| formula | case | method | E_kin,⊥ of the N atom at 47.65 fs [eV] | E_kin,⊥ of the N atom at 61.56 fs [eV] |
|---|---|---|---|---|
| surface obtained by adding 10.7 N atoms per nm² to bare Mo(110) | recoil ejection of N from the surface, single recoil event of 10.2 eV, N knocked outward at 0° to the surface normal, starting 0.33 Å below the highest atom, 3 N-Mo bonds to the substrate, 0.84 nm² supercell at 0 K | r2SCAN molecular dynamics | 1.15 | 0.75 |